Simulation summary

| Crystal | Symmetry | Functional | Result |
|---|---|---|---|
| PdCu5Al2 | Pbam | r2SCAN meta-GGA | colour CIELAB (a*) 8 |
| Fe13Si3 | Pm-3m | r2SCAN meta-GGA | colour CIELAB (b*) 3; colour CIELAB (C*) 3 |
| tetragonal Heusler Rh2FeSb | - | r2SCAN meta-GGA | colour CIELAB (b*) 1 |
| Ni3Ir2 | R-3m, #166 | r2SCAN meta-GGA | colour CIELAB (b*) -1 |